Computed values

PBEsol gives Si: the Si(001) surface with 1 Cl, 1 Ge and 3 Si added, structure e44e27 an energy difference ΔE with respect to the starting configuration of -0.44 eV.
PBEsol predicts that HfO2: monoclinic HfO2 with 3 O added, in charge state −2, structure 4ab640 has an energy difference ΔE with respect to the starting configuration of 0.19 eV.
PBEsol predicts that SiC: 4H-SiC with 1 C and 2 N added, structure 66b60d has an energy difference ΔE with respect to the starting configuration of -0.29 eV.
PBEsol predicts that ZrO2: monoclinic ZrO2 with 1 Nb added, and 2 O and 1 Zr removed, in charge state +2, structure 3f1808 has an energy difference ΔE with respect to the starting configuration of 0.21 eV.